Calculations on the Hᵢ-W_{Hf} associate in monoclinic HfO₂ (charge +1, spin 1, about C1 symmetry, nucleus: W with 7 O at 2.01 to 2.19 Å, part of the defect and with the most spin) with PBEsol on HSE06 geometries (remark: transition-metal guests' couplings missed their lab check; much of the isotropic part may be the PAW potential's error; the PAW potential made test molecules' isotropic parts too large; the orbital term is left out, and may be large; the isotropic part lacks core polarization) yield an isotropic ¹⁸³W hyperfine coupling a of -110 MHz. Calculations on W_{Ga} in zincblende GaAs [F-43m, #216] (charge 0, spin 1/2, about D2d symmetry, nucleus: W with 4 As at 2.45 Å, part of the defect and with the most spin) with DD-PBE0 on HSE06 geometries (remark: transition-metal guests' couplings missed their lab check; the ground state is unsure; much of the isotropic part may be the PAW potential's error; the PAW potential made test molecules' isotropic parts too large; the orbital term is left out, and may be large; the isotropic part lacks core polarization) yield an isotropic ¹⁸³W hyperfine coupling a of -55.1 MHz. Calculations on the W_{Hf}-La_{Zr} associate in ordered Hf₀.₅Zr₀.₅O₂ [Pc, #7] (polar orthorhombic phase, Hf and Zr in alternate (001) planes, charge 0, spin 1/2, about C1 symmetry, nucleus: W with 7 O at 1.85 to 2.28 Å, part of the defect and with the most spin) with HSE (remark: transition-metal guests' couplings missed their lab check; much of the isotropic part may be the PAW potential's error; the PAW potential made test molecules' isotropic parts too large; the orbital term is left out, and may be large; the isotropic part lacks core polarization; in a test radical the isotropic part was over 25% off the all-electron value) yield an isotropic ¹⁸³W hyperfine coupling a of -179 MHz.